First-principles data

When the point defect Hg<sub>Zn</sub> (site 1 of 2) in CdZn<sub>2</sub>S<sub>3</sub> (space group R3m) (on 1 of 8 sublattice sites) is calculated with DFT-r2SCAN, the ΔE<sub>sub</sub> is 1.56 eV.
When Sn substituting for In (12-fold site) in ScPdIn2 (space group C2/m) (1 in 16) is calculated with r²SCAN+rVV10, the ΔE<sub>sub</sub> is 0.00 eV.